Within r2SCAN+rVV10 with HSE06 band edges, Hg vacancy in Ag2HgSnTe2S2 (C2) (in the growth that favours it most) is found to have a formation energy with Fermi level at valence band top (charge 0) of 0.96 eV, a formation energy with Fermi level at valence band top (charge -1) of 1.70 eV and a formation energy with Fermi level at valence band top (charge -2) of 2.01 eV.
Within r2SCAN with HSE06 band edges, an As_P center in Be2Sn2As3P (#5) (growth conditions most conducive to defect formation) is found to have a formation energy with Fermi level at valence band top (charge 0) of -0.03 eV.
Within r2SCAN with HSE06 band edges, a Pt_Na center in Na2PtSe2 (#36) (4a (0, 0.06, 0), allowed μi giving the lowest defect ΔHf) is found to have a formation energy with Fermi level at valence band top (charge +3) of 1.25 eV, a formation energy with Fermi level at valence band top (charge +2) of 1.15 eV, a formation energy with Fermi level at valence band top (charge +1) of 0.70 eV, a formation energy with Fermi level at valence band top (charge 0) of 1.30 eV and a formation energy with Fermi level at valence band top (charge -1) of 2.53 eV.
An Al_Zn center in Sr2ZnP2 (#36) (growth conditions most conducive to defect formation) was studied in r2SCAN+rVV10 with HSE06 band edges, where its formation energy with Fermi level at valence band top (charge +1) equals -0.43 eV, its formation energy with Fermi level at valence band top (charge 0) equals 1.09 eV and its formation energy with Fermi level at valence band top (charge -1) equals 2.98 eV.
A V_Li center in Li4SrP2 (#166) (6c site at fractional coordinates (0, 0, 0.43), growth optimized for forming this defect) was studied in r2SCAN with HSE06 band edges, where its formation energy with Fermi level at valence band top (charge 0) equals 1.33 eV and its formation energy with Fermi level at valence band top (charge -1) equals 1.38 eV.
P vacancy in BaZnPF (P4/nmm) (in the growth that favours it most) was studied in r2SCAN with HSE06 band edges (remark: further charges may be stable), where its formation energy with Fermi level at valence band top (charge +3) equals 0.55 eV, its formation energy with Fermi level at valence band top (charge +2) equals 0.30 eV, its formation energy with Fermi level at valence band top (charge +1) equals 0.13 eV and its formation energy with Fermi level at valence band top (charge 0) equals 1.34 eV.
Te on Sn's site in SnTe (Pnma) (in the growth that favours it most) was studied in r2SCAN+rVV10 with HSE06 band edges (remark: further charges may be stable), where its formation energy with Fermi level at valence band top (charge +2) equals 1.42 eV, its formation energy with Fermi level at valence band top (charge +1) equals 1.27 eV, its formation energy with Fermi level at valence band top (charge 0) equals 1.24 eV, its formation energy with Fermi level at valence band top (charge -1) equals 1.67 eV and its formation energy with Fermi level at valence band top (charge -2) equals 2.05 eV.
A Se_i center in wurtzite zinc selenide (#186) (growth conditions most conducive to defect formation) was studied in r2SCAN with HSE06 band edges, where its formation energy with Fermi level at valence band top (charge +2) equals 1.94 eV, its formation energy with Fermi level at valence band top (charge +1) equals 1.83 eV, its formation energy with Fermi level at valence band top (charge 0) equals 2.33 eV, its formation energy with Fermi level at valence band top (charge -1) equals 5.11 eV and its formation energy with Fermi level at valence band top (charge -2) equals 7.37 eV.